Computed values

* a-Ga-Zn-O (cation ratio Ga:Zn = 1:1), Zn atom (bonded to 4 O and 1 H; to 5 O without the defect; 1.69 Å from the defect) at interstitial H (charge -1; as H on metal; nearest metals Zn at 1.7 Å, Zn at 1.7 Å, Ga at 3.1 Å, Ga at 3.2 Å and Ga at 3.4 Å): HSE06 on r²SCAN geometries (remark: such values missed their lab check; a learned potential made the glass; usually not the lowest form at this charge) quadrupole coupling C_Q of ⁶⁷Zn 23.5 MHz
* a-Ga-Zn-O (cation ratio Ga:Zn = 1:5), Zn atom (neighbours O at 1.87, 1.93 and 1.96 Å; nearest metal Zn at 2.72 Å; 2.69 Å from the defect) at an O vacancy (charge +2; the missing O was bonded to 4 Zn; nearest metals Zn at 2.1 Å, Zn at 2.6 Å, Zn at 2.7 Å, Zn at 2.8 Å and Zn at 3.4 Å): HSE06 on r²SCAN geometries (remark: such values missed their lab check; a learned potential made the glass) quadrupole coupling C_Q of ⁶⁷Zn 50.4 MHz, field-gradient asymmetry η 0.57
* a-Ga-Zn-O (cation ratio Ga:Zn = 2:1), Zn atom (bonded to 4 O and 1 H; to 4 O without the defect; 1.76 Å from the defect) at interstitial H (charge -1; as H on metal; nearest metals Ga at 1.6 Å, Zn at 1.8 Å, Ga at 3.0 Å, Ga at 3.1 Å and Ga at 3.2 Å): LAK on r²SCAN geometries (remark: such values missed their lab check; a learned potential made the glass; usually not the lowest form at this charge; includes a lasting rearrangement of the glass) quadrupole coupling C_Q of ⁶⁷Zn 20.5 MHz
* a-In–Ga–Zn–O with cation ratio In:Ga:Zn = 5:1:6, Zn atom (bonded to 4 O at 1.93 to 2.03 Å), defect-free, melt-quenched sample 5: r²SCAN with semicore states (remark: such values missed their lab check; a learned potential made the glass) quadrupole coupling C_Q of ⁶⁷Zn 20.9 MHz
* amorphous In-Ga-Zn oxide (In:Ga:Zn = 1:3:2), Zn atom (bonded to 4 O; 3.56 Å from the defect) at an O vacancy (charge +2; the missing O was bonded to 2 In and 1 Ga; nearest metals In at 2.2 Å, Ga at 2.8 Å, In at 3.0 Å, Zn at 3.2 Å and Ga at 3.3 Å): r2SCAN (remark: such values missed their lab check; a learned potential made the glass) quadrupole coupling C_Q of ⁶⁷Zn 22.5 MHz, field-gradient asymmetry η 0.43
* a-Ga-Zn-O (cation ratio Ga:Zn = 1:2), Zn atom (bonded to 4 O; 3.99 Å from the defect) at an O vacancy with one H 4.0 Å away (charge -1; as H on metal; the missing O was bonded to 1 Ga and 2 Zn; the metals nearest to the vacant site are Zn at 1.4 Å, Zn at 1.7 Å, Ga at 2.1 Å, Ga at 3.1 Å and Zn at 3.2 Å): LAK on r²SCAN geometries (remark: such values missed their lab check; a learned potential made the glass; metals trap two of the electrons, and in HSE06 such forms are almost never as stable as charge +1) quadrupole coupling C_Q of ⁶⁷Zn 22.7 MHz
* a-In-Zn-O (cation ratio In:Zn = 1:5), Zn atom (bonded to 3 O; to 5 O without the defect; 3.19 Å from the defect) at an O vacancy holding one H (charge +1; as H on metal; the missing O was bonded to 1 In and 3 Zn; nearest metals In at 2.0 Å, Zn at 2.1 Å, Zn at 2.3 Å, Zn at 3.1 Å and Zn at 3.2 Å): r2SCAN (remark: such values missed their lab check; a learned potential made the glass) quadrupole coupling C_Q of ⁶⁷Zn 53.1 MHz, field-gradient asymmetry η 0.23
* a-In-Zn-O (cation ratio In:Zn = 1:3), Zn atom (bonded to 4 O; 3.62 Å from the defect) at an O vacancy (charge 0; the missing O was bonded to 2 In and 2 Zn; nearest metals In at 1.5 Å, In at 2.0 Å, Zn at 2.5 Å, Zn at 2.9 Å and Zn at 3.0 Å): r2SCAN (remark: such values missed their lab check; a learned potential made the glass; includes a lasting rearrangement of the glass) quadrupole coupling C_Q of ⁶⁷Zn -11.2 MHz, field-gradient asymmetry η 0.65
* amorphous In-Zn oxide (In:Zn = 1:2), Zn atom (bonded to 4 O; 2.52 Å from the defect) at interstitial H (charge -1; as a hydroxyl; nearest metals Zn at 2.3 Å, Zn at 2.5 Å, In at 2.6 Å, In at 2.6 Å and In at 2.8 Å): HSE06 on r²SCAN geometries (remark: such values missed their lab check; a learned potential made the glass; it may ionize in a larger cell; metals trap two of the electrons, and in HSE06 such forms are almost never as stable as charge +1; includes a lasting rearrangement of the glass) quadrupole coupling C_Q of ⁶⁷Zn -19.8 MHz
* a-In–Ga–Zn–O with cation ratio In:Ga:Zn = 2:1:2, Zn atom (bonded to 4 O and 1 H; to 4 O without the defect; 2.12 Å from the defect) at an O vacancy with one H 2.1 Å away (charge -1; as H on metal; the missing O was bonded to 3 In and 1 Zn; the metals nearest to the vacant site are Zn at 1.7 Å, In at 1.7 Å, In at 2.1 Å, In at 2.6 Å and Zn at 3.6 Å): r2SCAN (remark: such values missed their lab check; a learned potential made the glass; it may ionize in a larger cell; metals trap two of the electrons, and in HSE06 such forms are almost never as stable as charge +1) quadrupole coupling C_Q of ⁶⁷Zn 18.7 MHz, field-gradient asymmetry η 0.85
* amorphous In-Ga-Zn oxide (In:Ga:Zn = 1:1:4), Zn atom (bonded to 4 O; 3.70 Å from the defect) at an O vacancy holding one H (charge +1; as H on metal; the missing O was bonded to 1 Ga and 2 Zn; nearest metals Ga at 1.8 Å, Zn at 2.1 Å, Zn at 2.8 Å, Zn at 3.2 Å and Zn at 3.3 Å): HSE06 on r²SCAN geometries (remark: such values missed their lab check; a learned potential made the glass) quadrupole coupling C_Q of ⁶⁷Zn -17.9 MHz
* a-In-Zn-O (cation ratio In:Zn = 2:1), Zn atom (bonded to 4 O at 1.97 to 2.04 Å), defect-free, melt-quenched sample 8: LAK on r²SCAN geometries (remark: such values missed their lab check; a learned potential made the glass) quadrupole coupling C_Q of ⁶⁷Zn 31.6 MHz
* a-In–Ga–Zn–O with cation ratio In:Ga:Zn = 1:2:1, Zn atom (bonded to 4 O at 1.93 to 2.03 Å), defect-free, melt-quenched sample 7: r²SCAN with semicore states (remark: such values missed their lab check; a learned potential made the glass) quadrupole coupling C_Q of ⁶⁷Zn 17.9 MHz
* amorphous In-Ga-Zn oxide (In:Ga:Zn = 1:1:2), Zn atom (bonded to 4 O; 2.78 Å from the defect) at interstitial H (charge -1; as H on metal; nearest metals Zn at 1.7 Å, Zn at 1.8 Å, Zn at 2.8 Å, Zn at 3.0 Å and In at 3.0 Å): LAK on r²SCAN geometries (remark: such values missed their lab check; a learned potential made the glass; usually not the lowest form at this charge; the sign means little, as η is near 1) quadrupole coupling C_Q of ⁶⁷Zn -17.1 MHz
* a-In-Zn-O (cation ratio In:Zn = 1:1), Zn atom (bonded to 4 O; 3.26 Å from the defect) at an O vacancy holding two H (charge 0; as two H on metals; the missing O was bonded to 3 In; nearest metals In at 1.9 Å, In at 2.3 Å, In at 2.4 Å, Zn at 3.2 Å and Zn at 3.3 Å): LAK on r²SCAN geometries (remark: such values missed their lab check; a learned potential made the glass; includes a lasting rearrangement of the glass) quadrupole coupling C_Q of ⁶⁷Zn 21.7 MHz
* a-In–Ga–Zn–O with cation ratio In:Ga:Zn = 1:4:1, Zn atom (bonded to 4 O; 2.87 Å from the defect) at an O vacancy (charge +2; the missing O was bonded to 2 Ga and 2 Zn; nearest metals Ga at 2.0 Å, Zn at 2.4 Å, Ga at 2.8 Å, Zn at 2.9 Å and Zn at 3.3 Å): r2SCAN (remark: such values missed their lab check; a learned potential made the glass) quadrupole coupling C_Q of ⁶⁷Zn 20.1 MHz, field-gradient asymmetry η 0.87
* amorphous InGaZnO4 (cooled at 270 K/ps), Zn atom (bonded to 4 O; to 3 O without the defect; 3.04 Å from the defect) at an O vacancy with one H 3.0 Å away (charge -1; as H on metal; the missing O was bonded to 1 In, 1 Ga and 1 Zn; the metals nearest to the vacant site are Zn at 1.6 Å, In at 2.0 Å, Ga at 2.5 Å, Zn at 3.1 Å and Zn at 3.5 Å): LAK on r²SCAN geometries (remark: such values missed their lab check; a learned potential made the glass; it may ionize in a larger cell; metals trap two of the electrons, and in HSE06 such forms are almost never as stable as charge +1; includes a lasting rearrangement of the glass) quadrupole coupling C_Q of ⁶⁷Zn 15.6 MHz
* a-In–Ga–Zn–O with cation ratio In:Ga:Zn = 2:1:3, Zn atom (bonded to 4 O; to 5 O without the defect; 2.53 Å from the defect) at an O vacancy (charge +2; the missing O was bonded to 2 Ga and 2 Zn; nearest metals Ga at 1.9 Å, Zn at 2.4 Å, Ga at 2.4 Å, Zn at 2.5 Å and Zn at 3.6 Å): LAK on r²SCAN geometries (remark: such values missed their lab check; a learned potential made the glass; includes a lasting rearrangement of the glass) quadrupole coupling C_Q of ⁶⁷Zn 25.4 MHz
* a-In–Ga–Zn–O with cation ratio In:Ga:Zn = 3:1:1, Zn atom (bonded to 4 O; 2.61 Å from the defect) at interstitial H (charge +1; as a hydroxyl; nearest metals In at 2.5 Å, Ga at 2.6 Å, Zn at 2.6 Å, In at 2.6 Å and In at 2.7 Å): LAK on r²SCAN geometries (remark: such values missed their lab check; a learned potential made the glass) quadrupole coupling C_Q of ⁶⁷Zn 25.7 MHz
* a-In–Ga–Zn–O with cation ratio In:Ga:Zn = 1:3:6, Zn atom (bonded to 4 O; 3.71 Å from the defect) at interstitial H (charge -1; as H on metal; nearest metals Zn at 1.7 Å, Zn at 1.7 Å, Zn at 3.1 Å, Zn at 3.1 Å and Zn at 3.3 Å): LAK on r²SCAN geometries (remark: such values missed their lab check; a learned potential made the glass; usually not the lowest form at this charge) quadrupole coupling C_Q of ⁶⁷Zn 11.5 MHz
* amorphous In-Ga-Zn oxide (In:Ga:Zn = 10:1:1), Zn atom (bonded to 4 O and 1 H; to 4 O without the defect; 1.87 Å from the defect) at an O vacancy holding one H (charge +1; as H on metal; the missing O was bonded to 2 Ga and 1 Zn; nearest metals Ga at 1.8 Å, Zn at 1.9 Å, Ga at 2.8 Å, Ga at 3.2 Å and In at 3.5 Å): HSE06 on r²SCAN geometries (remark: such values missed their lab check; a learned potential made the glass) quadrupole coupling C_Q of ⁶⁷Zn -16.2 MHz